Relaxed structures from a DFT study of interstitial N in HfZrO4 (Pc)

They can include metastable forms and reference structures, such as a clean host or a free molecule. Learned potentials proposed many of the starting structures, and made any amorphous part.

A periodic cell (Hf24NO96Zr24, charge +2, net moment 1 μB), relaxed in HSE06:
145
Lattice="-5.2731 -10.1022 5.0861 -5.25 5.0511 -10.1482 5.2808 -5.0511 -10.1641" pbc="T T T"
Zr -0.089 -1.228 -17.743
O -1.358 -4.855 -16.476
O -1.404 0.152 -16.475
O -0.67 -2.19 -15.91
Hf -2.408 -6.226 -15.222
Hf 0.216 -3.881 -15.216
Hf -2.412 -1.183 -15.188
O -3.8 -0.164 -13.951
O -1.173 0.193 -13.963
O -3.756 -5.193 -13.939
O -1.14 -4.864 -13.93
O -4.599 -7.872 -13.447
O -1.904 -7.214 -13.403
O -4.504 -2.852 -13.403
O 0.779 -2.87 -13.363
O -1.873 -2.167 -13.401
Zr 2.553 -3.917 -12.785
Zr -2.764 -8.91 -12.7
Zr -0.116 -6.23 -12.653
Zr -2.73 -3.836 -12.666
Zr -0.126 -1.172 -12.711
Zr -2.755 1.196 -12.68
Zr -5.272 -6.165 -12.632
O -4.028 -10.263 -11.426
O -1.402 -9.9 -11.434
O -4.014 -5.205 -11.396
O 1.25 -5.084 -11.388
O -1.41 -4.873 -11.382
O 3.869 -4.828 -11.419
O -4.011 -0.179 -11.409
O -1.362 0.175 -11.416
O -6.025 -7.275 -11.014
O -3.376 -7.876 -10.911
O -0.702 -7.223 -10.853
O -3.307 -2.852 -10.855
O -5.967 -2.187 -10.882
O -0.63 -2.209 -10.872
O -3.336 2.211 -10.897
O 2.03 -2.711 -10.629
Hf -2.434 -11.271 -10.16
Hf -5.101 -8.922 -10.182
Hf 0.197 -8.918 -10.146
Hf -2.46 -6.234 -10.141
Hf 2.857 -6.23 -10.127
Hf 0.069 -3.927 -10.074
Hf -5.074 -3.833 -10.118
Hf -2.417 -1.165 -10.137
Hf -5.057 1.178 -10.15
N 2.725 -3.255 -9.625
O -3.842 -10.274 -8.916
O -1.203 -9.93 -8.921
O -3.834 -5.226 -8.88
O -6.461 -4.869 -8.9
O -1.24 -4.889 -8.86
O -3.792 -0.174 -8.884
O -6.434 0.173 -8.875
O -1.151 0.169 -8.883
O 1.351 -5.387 -8.843
O 4.162 -4.98 -8.85
O -4.549 -7.89 -8.4
O -7.165 -7.241 -8.389
O -1.918 -7.225 -8.356
O -4.524 2.176 -8.357
O -1.921 -12.267 -8.327
O 0.69 -7.988 -8.295
O 3.353 -7.263 -8.343
O 0.645 -2.956 -8.269
O -4.552 -2.864 -8.335
O -7.176 -2.178 -8.341
O -1.911 -2.187 -8.348
Zr -2.813 -8.88 -7.694
Zr -0.11 -11.272 -7.637
Zr 2.508 -8.942 -7.617
Zr -0.171 -6.295 -7.586
Zr -5.42 -6.211 -7.613
Zr -8.046 -3.858 -7.605
Zr -2.789 -3.869 -7.592
Zr -5.399 -1.174 -7.592
Zr -0.136 -1.205 -7.598
Zr -2.753 1.186 -7.604
Zr 2.383 -4.06 -7.55
O -3.98 -10.267 -6.376
O -1.293 -9.719 -6.422
O 1.274 -10.29 -6.331
O 1.223 -5.267 -6.313
O -9.313 -5.216 -6.329
O -4.043 -5.235 -6.33
O -6.674 -4.865 -6.343
O -1.41 -4.866 -6.328
O -4.022 -0.18 -6.329
O -1.389 0.176 -6.34
O 1.906 -2.862 -5.856
O -0.722 -12.187 -5.84
O -3.325 -7.92 -5.812
O 1.96 -7.904 -5.798
O -5.979 -7.244 -5.819
O -3.348 -2.858 -5.799
O -8.619 -2.848 -5.785
O -5.978 -2.192 -5.794
O -0.713 -2.187 -5.79
O -3.338 2.193 -5.793
O -0.676 -7.195 -5.734
Hf -2.353 -10.888 -5.193
Hf 0.183 -13.946 -5.087
Hf -5.085 -8.89 -5.06
Hf 0.277 -8.871 -5.078
Hf -7.716 -6.212 -5.064
Hf -2.449 -6.22 -5.058
Hf -5.079 -3.87 -5.063
Hf 0.17 -3.869 -5.06
Hf -2.444 -1.192 -5.088
O -3.769 -10.237 -3.817
O -1.14 -9.955 -3.815
O -9.065 -5.184 -3.812
O -3.817 -5.21 -3.797
O -6.448 -4.866 -3.809
O -1.192 -4.858 -3.795
O -3.807 -0.192 -3.802
O -1.199 0.194 -3.812
O -2.109 -12.428 -3.668
O -4.552 -7.894 -3.274
O -7.181 -7.229 -3.271
O -1.91 -7.229 -3.261
O -4.557 -2.851 -3.258
O 0.723 -2.858 -3.284
O -1.917 -2.165 -3.268
Zr -2.788 -8.868 -2.491
Zr -5.415 -6.211 -2.525
Zr -0.141 -6.214 -2.533
Zr -2.782 -3.847 -2.521
Zr -0.137 -1.19 -2.53
O -4.038 -10.281 -1.265
O -1.4 -9.931 -1.286
O -4.039 -5.212 -1.251
O -1.402 -4.853 -1.253
O -3.355 -7.898 -0.719
O -5.985 -7.236 -0.721
O -3.37 -2.808 -0.724
O -0.722 -2.19 -0.734
Hf -2.466 -11.28 -0.009
Hf -5.085 -8.92 0.002
Hf -2.441 -6.212 0.009
O -3.837 -10.277 1.264
O -3.822 -5.233 1.264
O -4.565 -7.916 1.804

A periodic cell (Hf24NO96Zr24, charge +1), relaxed in HSE06:
145
Lattice="-5.2731 -10.1022 5.0861 -5.25 5.0511 -10.1482 5.2808 -5.0511 -10.1641" pbc="T T T"
Zr -0.153 -1.195 -17.754
O -1.407 -4.87 -16.482
O -1.395 0.206 -16.502
O -0.701 -2.191 -15.961
Hf -5.026 -9.059 -15.209
Hf -2.45 -6.233 -15.217
Hf 0.184 -3.882 -15.239
Hf -2.426 -1.157 -15.231
O -3.813 -5.22 -13.951
O -1.178 -4.869 -13.952
O -3.802 -0.188 -13.965
O -1.168 0.17 -13.965
O -4.577 -7.919 -13.451
O -1.921 -7.221 -13.411
O -4.523 -2.852 -13.416
O 0.799 -2.879 -13.414
O -1.87 -2.187 -13.417
Zr 2.597 -3.965 -12.916
Zr -2.786 -8.906 -12.686
Zr -0.131 -6.218 -12.679
Zr -2.765 -3.856 -12.679
Zr -0.11 -1.195 -12.689
Zr -2.761 1.171 -12.684
Zr -5.386 -6.235 -12.621
O 1.267 -5.073 -11.454
O 3.9 -4.918 -11.486
O -4.037 -10.283 -11.413
O -1.399 -9.889 -11.423
O -4.02 -5.212 -11.391
O -1.402 -4.869 -11.398
O -4.025 -0.187 -11.417
O -1.39 0.162 -11.417
O -3.342 -7.904 -10.894
O -0.694 -7.208 -10.863
O -3.315 -2.851 -10.865
O -5.972 -2.177 -10.868
O -0.6 -2.209 -10.858
O -3.332 2.173 -10.87
O -5.924 -7.207 -10.783
Hf -2.438 -11.28 -10.185
Hf 0.188 -8.899 -10.166
Hf 2.816 -6.2 -10.174
Hf -5.073 -8.928 -10.129
Hf -2.459 -6.233 -10.143
Hf -5.079 -3.86 -10.134
Hf 0.13 -3.927 -10.081
O 2.152 -2.962 -10.11
Hf -2.433 -1.173 -10.14
Hf -5.071 1.174 -10.147
O -3.799 -10.298 -8.859
O -1.19 -9.923 -8.904
O 1.394 -5.294 -8.886
O -3.833 -5.237 -8.875
O -6.459 -4.859 -8.866
O -1.22 -4.893 -8.873
O 4.052 -4.868 -8.9
O -3.825 -0.186 -8.896
O -6.464 0.184 -8.873
O -1.205 0.182 -8.882
O -1.791 -12.358 -8.528
O 3.333 -7.231 -8.362
O 0.699 -7.955 -8.327
O -4.543 -7.938 -8.315
O -1.923 -7.25 -8.341
O -7.194 -7.228 -8.318
O -4.561 -2.872 -8.333
O -7.196 -2.175 -8.341
O -1.932 -2.185 -8.341
O -4.564 2.178 -8.335
O 0.628 -2.931 -8.216
Zr -0.134 -11.236 -7.692
Zr -2.778 -8.921 -7.581
Zr 2.488 -8.907 -7.611
Zr -0.145 -6.254 -7.596
Zr -5.419 -6.233 -7.619
Zr -8.044 -3.865 -7.603
Zr -2.796 -3.88 -7.604
Zr 2.465 -3.825 -7.642
Zr -5.428 -1.19 -7.603
Zr -0.175 -1.179 -7.57
Zr -2.792 1.185 -7.617
O -4.064 -0.182 -6.355
O -4.047 -10.279 -6.27
O 1.208 -10.319 -6.336
O -1.361 -9.946 -6.334
O -9.27 -5.283 -6.324
O -4.046 -5.253 -6.331
O 1.243 -5.24 -6.347
O -6.675 -4.861 -6.326
O -1.41 -4.877 -6.339
O -1.434 0.168 -6.348
N -2.428 -12.679 -6.174
O -1.022 -12.509 -5.812
O -3.326 -7.936 -5.76
O 1.93 -7.911 -5.806
O -5.98 -7.238 -5.8
O -0.712 -7.243 -5.782
O -3.377 -2.876 -5.813
O 1.929 -2.866 -5.775
O -8.73 -2.834 -5.79
O -6.028 -2.212 -5.801
O -0.727 -2.206 -5.783
O -3.354 2.178 -5.797
Hf 0.213 -8.91 -5.074
Hf -7.703 -6.249 -5.072
Hf -2.454 -6.223 -5.061
Hf -5.104 -3.883 -5.069
Hf 0.195 -3.891 -5.089
Hf -2.463 -1.226 -5.113
Hf -5.113 -8.898 -5.044
Hf -2.495 -11.04 -4.878
O -3.862 -0.25 -3.862
O -1.175 0.117 -3.864
O -1.182 -9.851 -3.778
O -9.113 -5.249 -3.796
O -3.833 -5.209 -3.811
O -6.488 -4.863 -3.806
O -1.193 -4.869 -3.814
O -3.897 -10.208 -3.707
O -4.557 -7.873 -3.262
O -7.197 -7.232 -3.273
O -4.583 -2.869 -3.258
O 0.706 -2.904 -3.266
O -1.937 -2.181 -3.272
O -1.935 -7.199 -3.233
O -1.947 -12.122 -3.028
Zr -5.425 -6.206 -2.536
Zr -0.145 -6.22 -2.536
Zr -2.794 -3.859 -2.537
Zr -0.135 -1.231 -2.541
Zr -2.795 -8.844 -2.444
O -4.041 -5.21 -1.253
O -1.409 -4.843 -1.259
O -4.068 -10.261 -1.212
O -1.407 -9.884 -1.227
O -5.983 -7.239 -0.785
O -3.364 -7.881 -0.686
O -3.378 -2.808 -0.74
O -0.717 -2.193 -0.711
Hf -2.458 -11.277 0.01
Hf -5.103 -8.894 0.02
Hf -2.44 -6.197 0.008
O -3.831 -10.274 1.291
O -3.853 -5.235 1.272
O -4.564 -7.918 1.829

A periodic cell (Hf24NO96Zr24, net moment 1 μB), relaxed in HSE06:
145
Lattice="-5.2731 -10.1022 5.0861 -5.25 5.0511 -10.1482 5.2808 -5.0511 -10.1641" pbc="T T T"
Zr -0.129 -1.141 -17.789
O -1.424 -4.878 -16.477
O -1.369 0.213 -16.517
O -0.704 -2.187 -15.982
Hf -2.49 -6.247 -15.218
Hf 0.17 -3.877 -15.226
Hf -2.426 -1.16 -15.244
O -1.182 -4.902 -13.955
O -3.814 -0.186 -13.965
O -1.184 0.191 -13.978
N -4.811 -7.583 -13.923
O -3.785 -5.147 -13.929
O -2.001 -7.26 -13.407
O -4.559 -2.859 -13.387
O 0.7 -2.877 -13.422
O -1.91 -2.178 -13.447
O -4.58 -7.999 -12.682
Zr -0.153 -6.238 -12.682
Zr 2.469 -3.856 -12.702
Zr -2.757 -3.841 -12.66
Zr -0.144 -1.175 -12.697
Zr -2.775 1.178 -12.682
Zr -2.659 -8.992 -12.608
Zr -5.463 -6.1 -12.555
O 3.832 -4.93 -11.487
O -3.987 -10.336 -11.41
O -1.351 -9.951 -11.388
O -4.017 -5.218 -11.356
O 1.213 -5.241 -11.424
O -1.403 -4.877 -11.403
O -4.032 -0.179 -11.41
O -1.392 0.181 -11.426
O -0.706 -7.258 -10.882
O 1.904 -2.871 -10.867
O -3.347 -2.844 -10.851
O -5.969 -2.174 -10.85
O -0.727 -2.198 -10.89
O -3.329 2.172 -10.851
O -3.23 -8.006 -10.671
O -5.966 -7.163 -10.707
Hf 2.804 -6.24 -10.159
Hf 0.174 -3.877 -10.154
Hf -2.456 -11.307 -10.144
Hf -5.05 -8.91 -10.14
Hf 0.201 -8.93 -10.134
Hf -2.436 -6.236 -10.104
Hf -5.075 -3.841 -10.099
Hf -2.448 -1.162 -10.14
Hf -5.079 1.183 -10.141
O -3.84 -10.3 -8.876
O -1.194 -9.93 -8.878
O -3.824 -5.229 -8.85
O 1.441 -5.23 -8.896
O -6.461 -4.864 -8.859
O -1.189 -4.883 -8.874
O 4.089 -4.845 -8.95
O -3.835 -0.169 -8.872
O -6.456 0.195 -8.862
O -1.202 0.188 -8.895
O -1.939 -12.298 -8.384
O 3.343 -7.213 -8.352
O -7.182 -2.183 -8.356
O -4.55 2.227 -8.358
O -4.579 -7.95 -8.28
O 0.713 -7.918 -8.345
O -7.229 -7.206 -8.277
O -1.916 -7.218 -8.283
O -4.56 -2.865 -8.312
O 0.685 -2.883 -8.339
O -1.933 -2.18 -8.343
Zr -0.161 -11.299 -7.614
Zr -2.782 -8.93 -7.608
Zr 2.485 -8.904 -7.601
Zr -5.424 -6.242 -7.59
Zr -0.144 -6.237 -7.594
Zr -8.036 -3.875 -7.634
Zr -2.781 -3.868 -7.589
Zr 2.472 -3.853 -7.627
Zr -5.437 -1.177 -7.587
Zr -0.159 -1.183 -7.617
Zr -2.795 1.195 -7.604
O -9.276 -5.321 -6.394
O -1.427 0.172 -6.357
O -4.03 -10.304 -6.336
O 1.203 -10.295 -6.318
O -1.407 -9.932 -6.329
O -4.043 -5.241 -6.32
O 1.236 -5.228 -6.346
O -6.675 -4.86 -6.312
O -1.405 -4.865 -6.329
O -4.067 -0.18 -6.331
O -0.814 -12.38 -5.945
O -8.64 -2.866 -5.891
O -3.341 -7.926 -5.779
O 1.91 -7.894 -5.809
O -5.982 -7.235 -5.766
O -0.706 -7.231 -5.771
O -3.365 -2.859 -5.792
O 1.917 -2.864 -5.791
O -6.011 -2.193 -5.773
O -0.721 -2.192 -5.795
O -3.358 2.164 -5.782
Hf 0.141 -14.08 -5.292
Hf -2.445 -11.29 -5.059
Hf -5.084 -8.939 -5.085
Hf 0.183 -8.919 -5.052
Hf -7.72 -6.231 -5.059
Hf -2.453 -6.235 -5.066
Hf -5.093 -3.875 -5.067
Hf 0.176 -3.884 -5.082
Hf -2.469 -1.169 -5.081
O -3.857 -10.291 -3.818
O -1.238 -9.879 -3.81
O -3.829 -5.232 -3.798
O -9.093 -5.102 -3.83
O -6.442 -4.889 -3.778
O -1.201 -4.87 -3.806
O -3.837 -0.179 -3.803
O -1.211 0.167 -3.835
O -4.577 -7.936 -3.276
O -4.59 -2.877 -3.254
O 0.696 -2.896 -3.276
O -1.949 -2.198 -3.286
O -1.987 -12.235 -3.187
O -7.217 -7.206 -3.235
O -1.949 -7.213 -3.244
Zr -0.183 -1.228 -2.587
Zr -2.819 -8.91 -2.546
Zr -5.398 -6.26 -2.52
Zr -0.161 -6.227 -2.528
Zr -2.797 -3.88 -2.53
O -4.062 -10.281 -1.272
O -1.42 -4.859 -1.254
O -1.449 -9.867 -1.23
O -4.044 -5.237 -1.248
O -3.375 -7.892 -0.736
O -6.004 -7.265 -0.733
O -3.358 -2.865 -0.717
O -0.724 -2.195 -0.735
Hf -2.482 -11.286 0.034
Hf -5.104 -8.933 -0.002
Hf -2.461 -6.226 0.006
O -3.861 -10.281 1.251
O -3.829 -5.222 1.286
O -4.577 -7.932 1.789

A periodic cell (Hf24NO96Zr24, charge -1), relaxed in HSE06:
145
Lattice="-5.2731 -10.1022 5.0861 -5.25 5.0511 -10.1482 5.2808 -5.0511 -10.1641" pbc="T T T"
Zr -0.134 -1.178 -17.772
O -1.405 -4.895 -16.551
O -1.395 0.19 -16.486
O -0.744 -2.224 -16.033
Hf 0.189 -3.905 -15.351
Hf -2.447 -6.224 -15.244
Hf -2.424 -1.173 -15.219
O -3.826 -5.235 -13.964
O -1.218 -4.87 -14.043
O -3.815 -0.173 -13.966
O -1.169 0.157 -13.946
N 0.832 -2.731 -13.665
O -4.548 -7.92 -13.42
O -1.913 -7.223 -13.434
O -4.551 -2.874 -13.417
O -1.946 -2.164 -13.399
Zr -2.774 -8.905 -12.681
Zr -5.403 -6.24 -12.676
Zr -0.144 -6.176 -12.709
Zr -2.769 -3.875 -12.701
Zr 2.414 -3.855 -12.674
Zr -2.768 1.184 -12.689
Zr -0.155 -1.247 -12.59
O 0.233 -3.416 -12.538
O -4.049 -10.281 -11.408
O -1.419 -9.93 -11.408
O 1.303 -5.356 -11.377
O -4.04 -5.224 -11.416
O -1.428 -4.901 -11.413
O 3.902 -4.847 -11.43
O -4.043 -0.175 -11.423
O -1.419 0.214 -11.394
O -3.348 -7.9 -10.884
O -0.71 -7.252 -10.888
O -5.966 -7.24 -10.857
O -3.324 -2.856 -10.875
O -5.971 -2.19 -10.878
O -3.34 2.199 -10.879
O 2.003 -2.876 -10.799
O -0.698 -2.073 -10.649
Hf 0.186 -8.916 -10.156
Hf 2.835 -6.225 -10.169
Hf -5.073 -3.872 -10.155
Hf 0.22 -3.857 -10.198
Hf -5.083 1.187 -10.163
Hf -2.447 -11.287 -10.123
Hf -5.076 -8.937 -10.123
Hf -2.445 -6.234 -10.146
Hf -2.47 -1.16 -10.122
O -3.78 -10.221 -8.887
O -1.17 -9.919 -8.881
O -3.82 -5.223 -8.885
O 1.442 -5.214 -8.889
O -6.452 -4.87 -8.882
O 4.076 -4.865 -8.894
O -1.181 -4.844 -8.904
O -3.844 -0.159 -8.892
O -6.459 0.181 -8.908
O -1.201 0.21 -8.871
O 3.34 -7.226 -8.366
O -4.556 -2.872 -8.355
O -7.184 -2.186 -8.359
O -4.559 2.192 -8.366
O -1.859 -12.29 -8.336
O -4.549 -7.901 -8.333
O 0.706 -7.91 -8.347
O -7.185 -7.229 -8.337
O -1.915 -7.216 -8.344
O 0.703 -2.877 -8.332
O -1.972 -2.134 -8.269
Zr -0.14 -11.293 -7.611
Zr -2.772 -8.908 -7.605
Zr 2.477 -8.9 -7.628
Zr -5.41 -6.226 -7.602
Zr -0.144 -6.209 -7.625
Zr -8.044 -3.87 -7.608
Zr -2.779 -3.861 -7.606
Zr 2.479 -3.862 -7.617
Zr -5.427 -1.192 -7.637
Zr -0.158 -1.186 -7.624
Zr -2.772 1.195 -7.629
O -4.023 -0.206 -6.376
O -4.028 -10.289 -6.325
O 1.23 -10.272 -6.341
O -1.399 -9.904 -6.335
O -9.293 -5.24 -6.335
O -4.04 -5.225 -6.333
O 1.228 -5.231 -6.341
O -6.668 -4.86 -6.33
O -1.406 -4.862 -6.347
O -1.41 0.195 -6.337
O -3.361 2.214 -5.867
O -0.684 -12.262 -5.771
O -3.352 -7.904 -5.792
O 1.913 -7.905 -5.8
O -5.976 -7.233 -5.793
O -0.717 -7.233 -5.803
O -8.612 -2.864 -5.805
O -3.346 -2.866 -5.779
O 1.921 -2.858 -5.799
O -5.98 -2.19 -5.81
O -0.71 -2.184 -5.793
Hf 0.181 -13.978 -5.088
Hf -2.429 -11.256 -5.052
Hf -5.09 -8.922 -5.068
Hf 0.18 -8.917 -5.08
Hf -7.716 -6.219 -5.071
Hf -2.451 -6.22 -5.073
Hf -5.084 -3.859 -5.057
Hf 0.184 -3.867 -5.073
Hf -2.448 -1.171 -5.078
O -3.834 -10.27 -3.801
O -1.197 -9.915 -3.803
O -9.09 -5.217 -3.803
O -3.83 -5.219 -3.803
O -6.462 -4.863 -3.797
O -1.196 -4.871 -3.819
O -3.864 -0.192 -3.829
O -1.21 0.172 -3.819
O -4.566 -7.912 -3.266
O -7.194 -7.22 -3.275
O -1.934 -7.228 -3.27
O 0.703 -2.867 -3.272
O -1.933 -2.178 -3.269
O -1.931 -12.263 -3.236
O -4.573 -2.854 -3.245
Zr -2.797 -8.912 -2.525
Zr -5.431 -6.231 -2.524
Zr -0.158 -6.232 -2.543
Zr -2.8 -3.851 -2.525
Zr -0.162 -1.167 -2.544
O -4.057 -10.284 -1.26
O -1.42 -9.915 -1.259
O -4.061 -5.24 -1.257
O -1.42 -4.875 -1.28
O -3.361 -7.907 -0.725
O -5.993 -7.248 -0.721
O -3.327 -2.903 -0.686
O -0.724 -2.189 -0.746
Hf -2.455 -11.28 0.003
Hf -5.104 -8.928 0.011
Hf -2.467 -6.219 -0.006
O -3.838 -10.281 1.267
O -3.831 -5.229 1.275
O -4.551 -7.925 1.809

A periodic cell (Hf24NO96Zr24, charge -1), relaxed in HSE06:
145
Lattice="-5.2731 -10.1022 5.0861 -5.25 5.0511 -10.1482 5.2808 -5.0511 -10.1641" pbc="T T T"
Zr -0.139 -1.185 -17.767
O -1.403 -4.866 -16.496
O -1.397 0.187 -16.491
O -0.698 -2.181 -15.953
Hf -2.444 -6.222 -15.227
Hf 0.187 -3.877 -15.247
Hf -2.435 -1.175 -15.222
O -3.822 -5.233 -13.954
O -1.197 -4.864 -13.968
O -3.792 -0.175 -13.959
O -1.167 0.174 -13.966
O -4.545 -7.929 -13.392
O -1.922 -7.224 -13.412
O -4.546 -2.872 -13.421
O 0.727 -2.882 -13.438
O -1.91 -2.181 -13.419
Zr -2.77 -8.92 -12.675
Zr -5.41 -6.24 -12.679
Zr -0.14 -6.226 -12.701
Zr -2.776 -3.869 -12.688
Zr 2.492 -3.932 -12.709
Zr -0.126 -1.195 -12.695
Zr -2.761 1.193 -12.685
O -4.038 -10.286 -11.406
O -1.412 -9.93 -11.4
O -4.036 -5.237 -11.41
O 1.207 -5.204 -11.411
O -1.408 -4.874 -11.419
O 3.944 -4.743 -11.376
O -4.023 -0.191 -11.421
O -1.382 0.178 -11.424
O -3.331 -7.913 -10.863
O -5.968 -7.243 -10.862
O -0.69 -7.248 -10.874
O -3.344 -2.859 -10.885
O 1.93 -2.854 -10.89
O -5.982 -2.194 -10.868
O -0.705 -2.199 -10.891
O -3.304 2.163 -10.844
Hf 2.853 -6.243 -10.195
Hf -5.081 -3.875 -10.152
Hf 0.193 -3.871 -10.15
Hf -2.437 -1.175 -10.169
Hf -2.445 -11.301 -10.13
Hf -5.073 -8.926 -10.142
Hf 0.159 -8.945 -10.104
Hf -2.434 -6.231 -10.15
Hf -5.057 1.153 -10.133
O -3.819 -10.283 -8.876
O -1.204 -9.952 -8.858
O 1.453 -5.255 -8.899
O -3.817 -5.231 -8.881
O -6.453 -4.873 -8.876
O -1.184 -4.876 -8.886
O 4.076 -4.884 -8.887
O -3.813 -0.182 -8.9
O -6.453 0.166 -8.872
O -1.186 0.18 -8.908
O -1.922 -7.237 -8.351
O -4.559 -2.87 -8.368
O 0.726 -2.873 -8.365
O -1.917 -2.18 -8.371
O -1.925 -12.308 -8.319
O 0.662 -7.961 -8.264
O -4.548 -7.922 -8.335
O -7.161 -7.226 -8.333
O 3.337 -7.224 -8.335
O -7.194 -2.19 -8.331
O -4.555 2.173 -8.327
Zr -0.15 -11.307 -7.584
Zr -2.78 -8.917 -7.595
Zr 2.471 -8.911 -7.622
Zr -5.401 -6.229 -7.601
Zr -0.152 -6.235 -7.594
Zr -8.053 -3.889 -7.599
Zr -2.779 -3.863 -7.614
Zr 2.484 -3.885 -7.623
Zr -5.424 -1.203 -7.603
Zr -0.135 -1.183 -7.64
Zr -2.783 1.203 -7.636
O -4.054 -0.153 -6.386
O -1.388 0.205 -6.382
O -4.038 -10.282 -6.334
O 1.226 -10.283 -6.327
O -1.412 -9.913 -6.325
O -9.265 -5.253 -6.325
O -4.032 -5.23 -6.322
O 1.214 -5.221 -6.336
O -6.651 -4.856 -6.327
O -1.42 -4.864 -6.333
O -3.395 -2.818 -5.88
O -0.725 -2.208 -5.875
O -3.344 -7.901 -5.791
O 1.92 -7.908 -5.792
O -5.973 -7.237 -5.796
O -0.721 -7.239 -5.787
O -8.609 -2.858 -5.791
O 1.92 -2.857 -5.808
O -5.983 -2.182 -5.778
O -3.345 2.188 -5.803
O -0.68 -12.25 -5.745
Hf -2.459 -1.143 -5.19
Hf 0.201 -13.979 -5.071
Hf -2.446 -11.292 -5.068
Hf -5.078 -8.919 -5.074
Hf 0.175 -8.925 -5.076
Hf -7.714 -6.221 -5.072
Hf -5.072 -3.872 -5.054
Hf -2.45 -6.208 -5.043
Hf 0.183 -3.857 -5.049
O -3.869 -0.184 -3.88
O -3.826 -10.277 -3.808
O -1.198 -9.92 -3.796
O -9.09 -5.229 -3.791
O -3.82 -5.201 -3.779
O -6.463 -4.869 -3.796
O -1.154 -4.923 -3.813
O -1.232 0.188 -3.832
N -1.818 -2.319 -3.5
O -1.933 -12.287 -3.255
O -4.564 -7.916 -3.261
O -7.191 -7.219 -3.257
O 0.769 -2.857 -3.263
O -1.935 -7.242 -3.25
O -4.595 -2.882 -3.235
Zr -2.789 -8.921 -2.524
Zr -5.415 -6.227 -2.518
Zr -0.153 -6.24 -2.533
Zr -0.234 -1.195 -2.51
Zr -2.808 -3.797 -2.421
O -2.415 -1.629 -2.375
O -4.052 -10.29 -1.261
O -1.422 -9.925 -1.253
O -4.069 -5.261 -1.221
O -1.405 -4.859 -1.247
O -3.356 -7.916 -0.706
O -5.989 -7.248 -0.703
O -0.646 -2.174 -0.641
O -3.35 -2.975 -0.481
Hf -2.465 -11.286 0.015
Hf -5.089 -8.93 0.016
Hf -2.468 -6.226 0.018
O -3.847 -10.278 1.266
O -3.851 -5.262 1.306
O -4.577 -7.938 1.831
